Simulation summary

Calculations on a Ga1 Mg1 Sc1(001) slab (Pnma, No. 62) (film thickness 12.5 Å) with PBEsol yield a density of states within about 0.2 eV of the Fermi energy of 0.824 states/eV per atom. With HSE03, we obtain for a (010) thin film of As1 Au1 Te1 (≈8-Å-thick layer with the outermost As substituted by P, indices in the ordered crystal's lattice basis) a density of states within about 0.2 eV of the Fermi energy of 0.295 states/eV per atom. Calculations on a C1 N3 Nb3 W1(11-20) slab (P3m1, No. 156) (film thickness 7.3 Å) with BEEF-vdW yield a density of states within about 0.2 eV of the Fermi energy of 0.561 states/eV per atom. With r2SCAN, we obtain for the (100) surface of Ni3GeSe4 (I-42m) (5.4 Å film) a density of states within about 0.2 eV of the Fermi energy of 0.624 states/eV per atom. With r2SCAN+D3(BJ), we obtain for a Cu3 Sr1(11-20) slab (R-3m, No. 166) (film thickness 8.3 Å) a density of states within about 0.2 eV of the Fermi energy of 0.380 states/eV per atom. Calculations on an Al1 In2 Sc5(100) slab (I4/mmm, No. 139) (film thickness 4.5 Å) with HISS yield a density of states within about 0.2 eV of the Fermi energy of 0.466 states/eV per atom. Calculations on a Ca1 Ni1 Si2(11-20) slab (P63/mmc, No. 194) (film thickness 9.6 Å) with PBEsol yield a density of states within about 0.2 eV of the Fermi energy of 0.416 states/eV per atom. Calculations on an In3 Ni1 Rh2(10-10) slab (P-3m1, No. 164) (film thickness 7.8 Å) with r2SCAN yield a density of states within about 0.2 eV of the Fermi energy of 0.477 states/eV per atom. Calculations on a Nb1 Sb1 Si1(100) slab (P4/nmm, No. 129) (film thickness 5.4 Å) with r2SCAN+SOC yield a density of states within about 0.2 eV of the Fermi energy of 0.722 states/eV per atom. With rev-vdW-DF2, we obtain for La2PtSe (P63/mmc) a density of states within about 0.2 eV of the Fermi energy of 0.483 states/eV per atom. With r2SCAN, we obtain for an Ag1 Ge1 Ni1 Sr1(100) slab (P4/nmm, No. 129) (film thickness 4.0 Å) a density of states within about 0.2 eV of the Fermi energy of 0.904 states/eV per atom. Calculations on a Mo1 Ru2(0001) slab (P63/mmc, No. 194) (film thickness 13.0 Å) with r2SCAN yield a density of states within about 0.2 eV of the Fermi energy of 0.952 states/eV per atom. With PBEsol, we obtain for an O2 Rb1(010) slab (C2/c, No. 15) (film thickness 6.8 Å) a density of states within about 0.2 eV of the Fermi energy of 1.518 states/eV per atom. Calculations on an O1 Sc3(11-20) slab (P6322, No. 182) (film thickness 5.6 Å) with PBEsol yield a density of states within about 0.2 eV of the Fermi energy of 1.363 states/eV per atom. With HISS, we obtain for a (100) film of RhCo2Pt (about 7 Å thick) a density of states within about 0.2 eV of the Fermi energy of 0.236 states/eV per atom, a spin polarisation near the Fermi level of -14.60 % and a largest atomic spin magnetic moment of 2.540 μB. With mBEEF, we obtain for hexagonal UPt3 a density of states within about 0.2 eV of the Fermi energy of 1.196 states/eV per atom, a spin polarisation near the Fermi level of 70.03 % and a largest atomic spin magnetic moment of 1.606 μB. Experiment gives it an ordered moment of 0.02 μB (for U, neutron diffraction).